Simulation summary

* In$_2$Ge$_2$O$_7$ (indium germanate) (C2/m, no. 12), at 9 GPa: G0W0+BSE refractive index at 589 nm including excitonic effects 1.869
* wurtzite-derived beryllium silicon nitride, +1.5% biaxial strain in the (001) plane: DFT-HSE06 calculated bandgap 6.55 eV
* CdScPS (R3m, no. 160): DFT-PBEsol total (electronic + ionic) dielectric constant 11.8
* In$_3$Se$_3$S (R$\bar{3}$m, no. 166): TM formation energy per atom -0.50 eV per atom
* Sc$_2$GeO$_4$ (Fd$\bar{3}$m, no. 227), at 16 GPa: DFT-r2SCAN calculated smallest direct gap 2.280 eV
* PdAgCuO4 (Imma), +0.5% biaxial strain in the (001) plane: DFT-r2SCAN longest Cu bond length in the first coordination shell 1.914 angstrom, relative change in the (001) interplanar spacing -0.694 %
* Sn$_4$PbSiN$_2$ (P2/m, no. 10): DFT-PBEsol incompressibility 70 GPa
* B$_6$PBi$_3$Sb$_2$ (P3m1, no. 156): DFT-PBEsol average volume per atom 18.0 Å³ per atom